First-principles data

compound, space group, case, functional, remark, result
SrBeAsH, P4/nmm, "neutral As-on-Be antisite, 32-atom cell, from the pure elements", PBEsol, -, energy of formation 2.97 eV
orthorhombic Fe-Al compound FeAl6, Cmcm, "Sc_Al defect (site 2 of 3), 1 in 24", HSEsol, -, average DOS within approximately ±0.4 eV of the Fermi level 0.245 states/eV per atom
orthorhombic Sr-Mg-In compound SrMg5In2, Immm, "Al_In defect, 1 in 6", PBEsol, -, average DOS within approximately ±0.4 eV of the Fermi level 0.393 states/eV per atom
orthorhombic Cd2Hg4Zn6Te9Se3, Fmm2, -, N12, doubtful: it includes the strain energy of another functional's geometry, mixing energy relative to CdHg2Zn3Se6 and CdHg2Zn3Te6 in the Pmm2 structure 3.768 meV per atom